Calculated properties

NiCp(NO) adsorbed on Al/Ni-terminated NiAl(110) precovered with 22.4 Ni per nm², lateral cell area: 0.94 nm²
functional: r2SCAN+rVV10//rev-vdW-DF2
remark: the same calculation in rev-vdW-DF2 missed its lab check on clean surfaces; the surface itself rearranges; may include the slab's own magnetism; the layer rearranges into a higher form than its reference, and a lower one may exist; an adsorbed state may be short-lived
surface binding energy of the adsorbate, E$_{b}$ (negative if bound): -3.54 eV

SiH$_{3}$N(CH$_{3}$)$_{2}$ on Si-precovered (13.7 nm⁻²), Si-terminated NbSi$_{2}$(10$\bar{1}$2), lateral cell area: 1.53 nm²
functional: rev-vdW-DF2
remark: this method missed its lab check on clean surfaces; the surface itself rearranges; the layer has a lower arrangement that the search missed
surface binding energy of the adsorbate, E$_{b}$ (negative if bound): -0.95 eV

SiHMe3 adsorbed on fluorinated rutile SnO2(110), with 4.7 terminal F and 4.7 bridging F per nm², associative (non-dissociative) adsorption at 0.78 nm⁻²
functional: r2SCAN+rVV10
remark: not checked against measurements; depends on the slab's thickness; at best metastable, as a reacted form is lower in r2SCAN+rVV10
adsorption energy, negative when adsorption is favourable: -0.53 eV

SiH3CH3 adsorbed on Si-terminated Mo3Si(110) precovered with 7.4 Br per nm², 1.35 nm² cell
functional: rev-vdW-DF2
remark: this method missed its lab check on clean surfaces
surface binding energy of the adsorbate, E$_{b}$ (negative if bound): -0.23 eV

TaF$_{5}$ adsorbed on I-precovered (2.9 nm⁻²) Al-terminated Al$_{3}$Ta(110), lateral cell area: 1.4 nm²
functional: optB88-vdW//rev-vdW-DF2
remark: the same calculation in rev-vdW-DF2 missed its lab check on clean surfaces; an adsorbed state may be short-lived
surface binding energy of the adsorbate, E$_{b}$ (negative if bound): -2.22 eV
ΔΔE_ads vs. clean surface (positive = weaker binding): 0.12 eV

CH$_{4}$ adsorbed at the bare (001) face of monoclinic ZrO$_{2}$, associative (non-dissociative) adsorption at 0.93 nm⁻²
functional: ωB97M-V//r2SCAN+rVV10
remark: the surface is metastable, as it has a lower form
adsorption energy, negative when adsorption is favourable: -0.28 eV

Ni(CO)$_{4}$ on Ni-terminated δ-Ni$_{2}$Si(100) (b < a < c setting) with 5.7 CH$_{3}$ nm⁻² preadsorbed, lateral cell area: 1.05 nm²
functional: rev-vdW-DF2
remark: this method missed its lab check on clean surfaces; the layer rearranges into a higher form than its reference, and a lower one may exist; it may split as it lands
surface binding energy of the adsorbate, E$_{b}$ (negative if bound): -1.35 eV

TaCl$_{5}$ on anatase TiO$_{2}$(101) after fluorination to 5.2 terminal and 5.2 bridging F per nm², associative (non-dissociative) adsorption at 0.86 nm⁻²
functional: ωB97M-V//r2SCAN+rVV10
remark: not checked against measurements
adsorption energy, negative when adsorption is favourable: -0.71 eV